Calculated properties

crystal  symmetry  case  theory  remark  result
gas-phase dissociation BH(tBu)2⁻ → BH(tBu) + tBu⁻  -  -  ωB97M-V//ωB97X-D3(BJ)  not checked against measurements; more diffuse functions might bind the anion more; the ion is at best metastable  0 K dissociation energy 3.83 eV
bare monoclinic-phase HfO2 (001) substrate  -  O atom (in C6H15O3Si; bonded to C and Si) of reacted Si(OEt)4 (split into C6H15O3Si (on Hf and O) and C2H5O (on Hf)), surface coverage 0.95 nm⁻²  r2SCAN on r2SCAN+rVV10 geometries  the surface is metastable, as it has a lower form; other products may be lower  Bader atomic charge q(O) in the electronic ground state -1.39 e; Bader charge of O with the core hole (hole charge included) -0.79 e; gain in QTAIM electron population of the adsorbate due to the core hole (exaggerates the charge transfer) 0.14
zinc-blende GaAs  #216  Ir_Ga defect, defect conc. 1E20/cm³, charge 0  r2SCAN + T-matrix and Boltzmann transport  this method missed its lab check; rough, as its electronic state depends on the k-points; rough, as its distortion may be an artifact of one k-point  mean phonon relaxation rate due to defect scattering at 0.5 THz 1.6 ns⁻¹; mean phonon relaxation rate due to defect scattering at 1 THz 190 ns⁻¹; mean phonon relaxation rate due to defect scattering at 1.5 THz 95 ns⁻¹; mean phonon relaxation rate due to defect scattering at 2 THz 68 ns⁻¹; mean phonon relaxation rate due to defect scattering at 3 THz 51 ns⁻¹; mean phonon relaxation rate due to defect scattering at 4 THz 35 ns⁻¹
cubic In2O3  -  C_O-Sn_In, lowest-energy structure taken separately for each charge  r2SCAN  the pair may not be bound; the supercell may bias an open shell's anisotropy; not checked against measurements  minimum dE_f/dε over defect orientations for biaxial tensile strain in the (001) plane, q = +2, EF at the VBM -135 meV/%; upper bound over defect orientations of the formation energy change per unit tensile biaxial strain in the (001) plane, charge +2, Fermi level at VBM 54 meV/%; strain derivative of the defect formation energy for uniaxial stress along [110] (tensile strain positive), charge state +2, EF at the VBM, minimum over defect orientations -91 meV/%; formation energy change per unit tensile strain under [110] uniaxial stress, highest value over orientations, q = +2, EF at the valence band maximum 68 meV/%
monoclinic Ga2O3  -  Be_Ga defect, charge +1, spin 1, on the Ga site with 4 O at a mean 1.84 Å, about C1 symmetry, nucleus: Ga with 6 O at 1.92 to 2.15 Å, 2.15 Å from the atom with the most spin, mean of 2 alike  HSE06  a lower, rearranged state exists  ⁶⁹Ga quadrupolar coupling constant CQ 27.0 MHz; electric field gradient asymmetry parameter 0.22; site spin magnetisation (Voronoi-cell integration) -0.006 electrons; s-orbital spin population in the atom's PAW sphere -0.002 electrons; p contribution to the site's PAW-sphere spin magnetisation -0.004 electrons
Zr in place of one Ru atom 3.0 Å below the Ru(10-10) surface  -  -  RPBE on rescaled rev-vdW-DF2 geometries  the same calculation in rev-vdW-DF2 missed its lab check on pure metals  substitution energy of Zr for Ru relative to bulk Zr and bulk Ru -0.63 eV; E_segr from a like site at 4.6 Å depth to this site (negative if exothermic) -0.24 eV
free-standing (001) slab of monoclinic (P21/c) Hf0.5Zr0.5O2 with 6 cation layers  -  Hf and Zr in alternate planes, 2×1 cell, bare, doped with 2 N for O and 1 O vacancy per 53 Å² cell, dopants in the second cation layer at the face with the lower vacuum level before doping  one-shot HSE06 on r2SCAN+rVV10 orbitals and geometries  not checked against measurements  N solution energy E_sol (NH3 as source, H2O as by-product) 2.961 eV per N
YAG (Y3Al5O12)  -  Re_Al defect, 16a site, CN = 6 (O), d_avg = 1.92 Å  DD-RSH-CAM  a further charge may be stable  lowest charge state that is stable -2 e
a-In–Ga–Zn–O with cation ratio In:Ga:Zn = 4:1:1  -  O atom (of a hydroxyl; neighbours Ga at 1.98 Å (which has 4 O), Zn at 2.05 Å (4 O), In at 2.23 Å (6 O); H at 1.023 Å; 1.02 Å from the defect) at interstitial H (charge +1; as a hydroxyl; nearest metals Zn at 2.4 Å, Ga at 2.5 Å, In at 2.6 Å, In at 2.8 Å and In at 2.9 Å), broadened by 1 eV, energy scale aligned to the experimental peak of ZnO  r2SCAN with a full core hole  such values missed their lab check; a learned potential made the glass  onset energy of the oxygen K-edge NEXAFS spectrum at the 0.25 Mb level 533.88 eV; center of gravity of the O K-edge absorption from 528 to 548 eV 539.64 eV; position of the 1st of 3 absorption peaks at the O K edge 536.0 eV; E_peak (O K-edge XAS, 2nd of 3 peaks) 537.9 eV; oxygen K-edge NEXAFS peak position (3rd peak out of 3) 539.7 eV
cubic MgAl2O4  #227  spinel structure, shear on (111) along [1-10], other stresses relaxed  RPBE  past the first instability in r2SCAN  shear component of the Cauchy stress at an imposed shear strain of 43.8% 14.5 GPa; shear component of the Cauchy stress at an imposed shear strain of 45.5% 14.0 GPa
(0001)-oriented β-Si3N4 with 6.0 NH2 and 6.0 NH surface species per nm²  -  band of the rock of NH2 bonded to Si (the 2nd highest in wavenumber of 3 such; one mode per cell) at the reacting site before the step N-H* + N-Hf(NH2)3* → (N)2Hf(NH2)2* + NH3 (earlier: HfCl4 binds at N-H and loses Cl as HCl, then NH3 replaces the grafted group's Cl with NH2, releasing HCl (three times)), 1.5 nm² surface cell  PBEsol  not checked against measurements  infrared intensity I⊥ (per cell, field perpendicular to the surface plane) 1.8 km/mol
gas-phase protolysis MgCp2 + HCl → MgCpCl + CpH  -  -  PW6B95-D3(BJ)//ωB97X-D3(BJ)  -  enthalpy change from reactants to products at 298 K -40.7 kJ/mol